DFT results

AgBa2Si3 (space group Fddd), (011) face
functional: DFT (r2SCAN)
valence band maximum below the vacuum level: 2.83 eV

WLaCaLiO6 (space group P-1), (01-1) face
functional: DFT (r2SCAN)
valence band maximum below the vacuum level: 5.34 eV

LaLi3As2 (space group P-3m1), (0001) face
functional: DFT (r2SCAN)
valence band maximum below the vacuum level: 3.32 eV

silver thioaluminate (space group R-3m), (01-12) face
functional: r2SCAN+rVV10
valence band maximum below the vacuum level: 6.33 eV

spinel manganese(II) chromite, (100) face
functional: r2SCAN+U
valence band maximum below the vacuum level: 4.89 eV

B3AsP2 (space group Cc), (010) surface
functional: DFT (r2SCAN)
valence band maximum below the vacuum level: 5.57 eV

Nd3NaSiS7 (space group P63), (10-10) face
functional: DFT (r2SCAN)
remark: 4f levels left out
valence band maximum below the vacuum level: 4.17 eV

SnHgSCl2 (space group Cmcm), (130) face
functional: DFT (r2SCAN)
valence band maximum below the vacuum level: 6.36 eV

CaLaMgTaO6 (space group Pc), (010) surface
functional: DFT (r2SCAN)
valence band maximum below the vacuum level: 6.38 eV

ordered Mg0.5Hg0.5Se (space group Pmn21), (010) face
functional: r2SCAN+rVV10
valence band maximum below the vacuum level: 6.02 eV

SnHgAg2Te2Se2 (space group C2), (100) face
functional: r2SCAN+rVV10
valence band maximum below the vacuum level: 5.12 eV

YLaCaO4 (space group Pnma), (001) face
functional: DFT (r2SCAN)
valence band maximum below the vacuum level: 5.27 eV

K2CaS2O8 (space group R-3m), (0001) face
functional: DFT (r2SCAN)
valence band maximum below the vacuum level: 4.84 eV

Ba8O15 (space group C2/m), (001) face
functional: DFT (r2SCAN)
valence band maximum below the vacuum level: 4.48 eV

Hg3Cd7F20 (space group C2/m), (100) surface
functional: r2SCAN+rVV10
valence band maximum below the vacuum level: 8.30 eV

TaMoO4 (space group Cmmm), (010) surface
functional: r2SCAN+U
valence band maximum below the vacuum level: 5.59 eV

K2Zn3Te4 (space group Ibam), (123) surface
functional: r2SCAN+rVV10
valence band maximum below the vacuum level: 4.88 eV

ZnAlSbTe (space group Pmn21), (010) surface
functional: r2SCAN+rVV10
valence band maximum below the vacuum level: 4.96 eV

Cu2YCsOI4 (space group Pmma), (001) face
functional: DFT (PBEsol)
valence band maximum below the vacuum level: 4.77 eV

PtK4O5 (space group C2), (20-3) face
functional: DFT (r2SCAN)
valence band maximum below the vacuum level: 3.57 eV

K3HgInS4 (space group P212121), (101) surface
functional: DFT (r2SCAN)
valence band maximum below the vacuum level: 4.25 eV

Cu2BiSbS4 (space group P21/m), (001) face
functional: r2SCAN+D4
valence band maximum below the vacuum level: 4.41 eV

Be4BPS4 (space group Pmn21), (010) face
functional: DFT (r2SCAN)
valence band maximum below the vacuum level: 5.66 eV

W4In3Se11 (space group P-3), (0001) face
functional: r2SCAN+rVV10
valence band maximum below the vacuum level: 5.40 eV